Calculated properties

Q: What does SevenNet-l3i5 (machine-learned potential) give for CO2 (space group Pa-3) (remark: doubtful: it includes the strain energy of another functional's geometry)?
A: The formation energy is -1.30 eV/atom.

Q: What does DFT-r2SCAN give for Cu₃Pb (space group Pmmn, #59)?
A: The formation energy is 0.17 eV/atom.

Task: estimate the SevenNet-0 (machine-learned potential) result for ScPd₈ (space group I4/mmm, #139).
Answer: formation energy -0.40 eV/atom

Q: What does DFT-r2SCAN give for Na₂ScTiO₄ (space group P2/m, #10)?
A: The formation energy is -2.93 eV/atom.

Task: estimate the MS-B86bl result for Ta₄Co₃Ir₃Al₆ (space group Fmm2, #42) (Fmm2-ordered, unlike-pair fraction 75%) (remark: doubtful: it includes the strain energy of another functional's geometry).
Answer: formation energy -0.35 eV/atom

Q: What does DFT-r2SCAN give for MgCu₄P₂ (space group R3̄m, #166)?
A: The formation energy is -0.21 eV/atom.

Task: estimate the DFT-r2SCAN result for BeZn6Se7 (space group R3m).
Answer: formation energy -0.84 eV/atom

Task: estimate the DFT-PBEsol result for Co₅Pt₄Ni (space group Pmmm, #47).
Answer: formation energy -0.05 eV/atom

Q: What does DFT-HSE06 give for BaAu₂SiS₃Se (space group C2, #5) (C2-ordered, unlike-pair fraction 50%)?
A: The formation energy is -0.93 eV/atom.

Task: estimate the optB86b-vdW result for Au₃Sn (space group I4/mmm, #139).
Answer: formation energy -0.06 eV/atom

Task: estimate the DFT-HSE06 result for Zr₂BN (space group Cmcm, #63).
Answer: formation energy -1.35 eV/atom

Task: estimate the MACE-MPA-0 (machine-learned potential) result for NbAu2Zn (space group Fm-3m).
Answer: formation energy -0.04 eV/atom

Task: estimate the PET-MAD-S 1.6 (machine-learned potential) result for HgZn₆S₇ (space group R3m, #160).
Answer: formation energy -0.89 eV/atom

Q: What does r²SCAN+D3(BJ) give for ZrMo₂S₈ (space group P3̄m1, #164)?
A: The formation energy is -0.67 eV/atom.

Q: What does DFT (LDA) give for Pb₂FeTaO₆ (space group P4/mmm, #123) (remark: not the ground state; doubtful)?
A: The formation energy is -2.24 eV/atom.

Task: estimate the DFT-r2SCAN result for Nb₂Rh (space group Fmmm, #69).
Answer: formation energy -0.26 eV/atom

Q: What does DFT (LDA) give for KMg4Bi3 (space group P4/mmm) (remark: doubtful: it includes the strain energy of another functional's geometry)?
A: The formation energy is -0.37 eV/atom.

Q: What does vdW-DF3-opt1 give for Cd₄Zn₄Se₇Te (space group P3m1, #156) (remark: doubtful: it includes the strain energy of another functional's geometry)?
A: The formation energy is -0.54 eV/atom.

Task: estimate the DFT-r2SCAN result for Ti3MoRh2 (space group P-3m1) (remark: doubtful: it includes the strain energy of another functional's geometry).
Answer: formation energy -0.70 eV/atom

Task: estimate the DFT-r2SCAN result for ordered AlP₀.₅Sb₀.₅ (space group Ama2, #40).
Answer: formation energy -0.43 eV/atom

Task: estimate the SevenNet-l3i5 (machine-learned potential) result for GdScCu₄ (space group Pmna, #53).
Answer: formation energy -0.24 eV/atom

Task: estimate the DFT-HSE06 result for HgPbSe (space group P3m1, #156) (remark: doubtful: it includes the strain energy of another functional's geometry).
Answer: formation energy -0.28 eV/atom

Q: What does vdW-DF-cx give for Pd4PtSe (space group C2/m) (remark: doubtful: it includes the strain energy of another functional's geometry)?
A: The formation energy is -0.06 eV/atom.

Task: estimate the DFT-r2SCAN result for LaY₅As₆ (space group C2/m, #12).
Answer: formation energy -1.83 eV/atom

Q: What does DFT-r2SCAN give for Sr₄Pt₃P (space group Pmm2, #25)?
A: The formation energy is -0.98 eV/atom.

Task: estimate the OFR2 result for Zr₄CoSi₄ (space group C2/m, #12) (remark: doubtful: it includes the strain energy of another functional's geometry).
Answer: formation energy -0.92 eV/atom

Task: estimate the MACE-MPA-0 (machine-learned potential) result for Sc2SbAs (space group R-3m).
Answer: formation energy -1.14 eV/atom

Q: What does TM give for TiV₂NiSi₂ (space group R3̄m, #166) (remark: doubtful: it includes the strain energy of another functional's geometry)?
A: The formation energy is -0.04 eV/atom.

Q: What does DFT (LDA) give for Sr₂Ir₄CuSb₃ (space group P4̄m2, #115) (remark: doubtful: it includes the strain energy of another functional's geometry)?
A: The formation energy is -0.41 eV/atom.

Q: What does DFT-HSE06 give for MnNiSn (space group Cmcm)?
A: The formation energy is -0.25 eV/atom.

Q: What does PET-OMat-S+D3(BJ) (machine-learned potential) give for In₄C₂SSe (space group I4̄, #82)?
A: The formation energy is 0.15 eV/atom.

Q: What does DFT-r2SCAN give for Pb₃STe₂ (space group P3̄m1, #164)?
A: The formation energy is -0.55 eV/atom.